First-principles data

[r²SCAN] ThGd₂SiO₄N₂ (space group Cmc2₁, #36), (110) surface plane: surface energy = 1.2 J m-2
[r2SCAN+rVV10] Sc₂₃GdTe₁₂Se₂₄ (space group Pmm2, #25), (010) surface plane: surface energy = 0.5 J m-2
[r2SCAN+rVV10] Sn₂NaK₃S₆ (space group C2/m, #12), (131) surface plane: surface energy = 0.3 J m-2
[r²SCAN] Ni₃Sc (space group R-3m, #166), (10-11) surface plane: surface energy = 2.1 J m-2
[r²SCAN] CoRuP2 (space group Pmn21), (011) surface, no spin: surface energy = 1.6 J m-2
[r²SCAN] TlVO₃ (thallium metavanadate) (space group Pbcm, #57), (120) surface plane: surface energy = 0.2 J m-2
[r²SCAN] AlMg₈Si₇As₁₆ (space group P-4, #81), (112) surface plane: surface energy = 0.7 J m-2
[r2SCAN+rVV10] AlLaN₂ (space group P3₁21, #152), (01-12) surface plane: surface energy = 1.9 J m-2
[r2SCAN+rVV10] CsSiCl2F3 (space group R3), (01-18) surface: surface energy = 0.1 J m-2
[r²SCAN] TaBiCa₂O₆ (space group R3, #146), (20-25) surface plane: surface energy = 1.0 J m-2
[r²SCAN] SrAs (space group Immm), (001) surface: surface energy = 0.6 J m-2
[r²SCAN] GdBi₁₁O₃₀S₆ (space group P1, #1), (100) surface plane: surface energy = 0.4 J m-2
[r²SCAN] Mg₄As₂Se (space group Fd-3m, #227), (210) surface plane: surface energy = 0.8 J m-2
[r2SCAN+U+rVV10] VTaO₅ (space group P2/c, #13), (110) surface plane: surface energy = 1.0 J m-2
[r²SCAN] NiAg4Sn4 (space group P-6m2), (10-12) surface, no spin: surface energy = 0.8 J m-2
[r²SCAN] CdMgAs₄ (space group F222, #22), (100) surface plane: surface energy = 0.7 J m-2